Simulation summary

Formula & Space group & System & Functional & Result \\
\hline
Hg$_2$Cd$_2$MgTe$_5$ & Imm2 & biaxial ε$_∥$ = +4.5%, (001) plane & r²SCAN0 & calculated lowest direct band-gap energy E$_{dir}$ 1.438 eV \\
Ge$_2$SeTe & - & two-dimensional structure, +1.5% equibiaxial in-plane strain & DFT-HSE06 & calculated lowest direct band-gap energy E$_{dir}$ 1.451 eV; E$_{strained}$ − E$_{unstrained}$ 2.610 meV atom⁻¹; average in-plane stress (tensile positive) 0.674 N/m \\
Ag3InP2O8 & C2/m & +1.5% biaxial strain in the (001) plane & DFT-HSE06 & calculated lowest direct band-gap energy E$_{dir}$ 3.303 eV; harmonic average of the effective mass of holes over crystal directions 2.237 m₀; E$_{strained}$ − E$_{unstrained}$ 1.720 meV atom⁻¹; mean in-plane stress σ$_∥$ (positive = tensile) 1.567 GPa \\
NbKRb$_2$O$_4$ & I$\bar{4}$2m & - & DFT-HSE06 & calculated lowest direct band-gap energy E$_{dir}$ 4.831 eV; harmonic average of the effective mass of holes over crystal directions 3.144 m₀ \\
NaLaZr2O6 & R3 & - & r²SCAN-L & calculated lowest direct band-gap energy E$_{dir}$ 4.172 eV \\
ZrCaO$_3$ & R$\bar{3}$c & - & DFT-r2SCAN & calculated lowest direct band-gap energy E$_{dir}$ 4.436 eV \\
Ca2LaAuSe4 & Cmmm & - & DFT-PBEsol & calculated lowest direct band-gap energy E$_{dir}$ 1.382 eV \\
C$_6$H$_2$F$_2$N$_2$O & P2$_1$2$_1$2$_1$ & - & r²SCAN+rVV10 & calculated lowest direct band-gap energy E$_{dir}$ 2.424 eV \\